Simulation summary

Calculations on Ru4GeSi3 [R3, rhombohedral] with r2SCAN (remark: without LO-TO splitting) yield a top zone-centre optical mode of 436 cm^-1.